* ordered MnClBr₀.₅I₀.₅ (Cm, monoclinic), neutral missing Cl atom (site 2 of 2), 24-atom supercell, referenced to the pure elements: optB88-vdW (remark: doubtful: it includes the strain energy of another functional's geometry) E_form 3.94 eV
* W2RuPt (I4/mmm), neutral Pt vacancy, 32-atom cell, from the pure elements: AM05 (remark: doubtful: it includes the strain energy of another functional's geometry) E_form 4.88 eV
* Bi₂In₆Ni (P31m, trigonal), neutral interstitial Bi, 27-atom supercell, referenced to the pure elements: HSE06 (remark: doubtful: it includes the strain energy of another functional's geometry) E_form 0.46 eV
* Al₆Sc₂Zr (P6/mmm, hexagonal), neutral Al-on-Zr antisite, 54-atom supercell, referenced to the pure elements: HSE06 (remark: doubtful: it includes the strain energy of another functional's geometry) E_form 1.70 eV
* B₂Cr₅Ge (I4/mcm, tetragonal), neutral C interstitial, 32-atom supercell, referenced to the pure elements: LDA (remark: doubtful: it includes the strain energy of another functional's geometry) E_form 1.30 eV
* CoNiRu₂ (P6̄m2, hexagonal), neutral Ni-on-Ru antisite, 36-atom supercell, referenced to the pure elements: MACE-MPA-0 (machine-learned potential) E_form -0.13 eV
* HfInRu₂ (P4/mmm, tetragonal), neutral missing Hf atom, 32-atom supercell, referenced to the pure elements: HSE06 (remark: doubtful: it includes the strain energy of another functional's geometry) E_form 5.96 eV
* Cs3ClBr2 (P-3m1), neutral Cs vacancy (next to 3 Br and 3 Cl), 24-atom cell, from the pure elements: GGA-PBEsol E_form 4.96 eV
* CuNi₄Ti (F4̄3m, cubic), neutral Cu-on-Ni antisite, 24-atom supercell, referenced to the pure elements: GGA-PBEsol E_form 0.39 eV
* Nb4WCr3N4 (P4mm), neutral Nb vacancy (site 2 of 4), 48-atom cell, from the pure elements: SevenNet-0 (machine-learned potential) E_form 2.87 eV
* ScAsS (P4/nmm), neutral S vacancy, 48-atom cell, from the pure elements: SOGGA11 (remark: doubtful: it includes the strain energy of another functional's geometry) E_form 3.00 eV
* SrZrGeO5 (C2/c), neutral Sr vacancy, 32-atom cell, from the pure elements: MACE-MPA-0 (machine-learned potential) E_form 8.68 eV
* ordered W₀.₂₅Mo₀.₇₅S₁.₇₅Se₀.₂₅ (Cm, monoclinic), neutral missing S atom (site 6 of 7), 24-atom supercell, referenced to the pure elements: PET-OMat-S+D3(BJ) (machine-learned potential) E_form 3.55 eV
* Al₃Ga₂InP₆ (P3m1, trigonal), neutral missing P atom (next to 3 Al and 1 Ga), 48-atom supercell, referenced to the pure elements: SevenNet-l3i5 (machine-learned potential) E_form 3.66 eV
* monoclinic BaCO₃ (P2₁/m, monoclinic), neutral Cu interstitial, 40-atom supercell, referenced to the pure elements: r²SCAN E_form 4.33 eV
* Hf₃N₄Sc (Pm3̄m, cubic), neutral missing Hf atom, 32-atom supercell, referenced to the pure elements: r²SCAN (remark: doubtful) E_form 2.50 eV
* Ru3PtPd2Si3 (Pm), neutral Pt vacancy, 36-atom cell, from the pure elements: HSE06 (remark: doubtful: it includes the strain energy of another functional's geometry) E_form 2.04 eV
* RhPd3Ge4 (Pm), neutral Rh-on-Ge antisite (site 1 of 4), 32-atom cell, from the pure elements: SevenNet-l3i5 (machine-learned potential) E_form 1.40 eV
* ordered Ba₂Si₀.₅Ge₀.₅ (R3̄m, rhombohedral), neutral missing Ba atom (next to 3 Ge and 1 Si), 24-atom supercell, referenced to the pure elements: r²SCAN E_form 2.09 eV
* hexagonal H₃LaO₃, neutral missing La atom, 28-atom supercell, referenced to the pure elements: SevenNet-0 (machine-learned potential) E_form 13.05 eV
* GaNiPt₂ (P4/mmm, tetragonal), neutral Pt-on-Ga antisite, 32-atom supercell, referenced to the pure elements: LDA (remark: doubtful: it includes the strain energy of another functional's geometry) E_form 1.95 eV
* Cu₂GeTe₄Tl₂ (Fmm2, orthorhombic), neutral Ge-on-Tl antisite, 36-atom supercell, referenced to the pure elements: SOGGA (remark: doubtful: it includes the strain energy of another functional's geometry) E_form 1.05 eV
* MnTe₆Ti₂, neutral missing Te atom (next to 1 Mn and 2 Ti) in a sheet, 27-atom supercell, referenced to the pure elements: LDA (remark: doubtful: it includes the strain energy of another functional's geometry) E_form 1.91 eV
* Cd₅MgS₂Te₄ (Cm, monoclinic), neutral interstitial Mg, 24-atom supercell, referenced to the pure elements: r²SCAN E_form 0.76 eV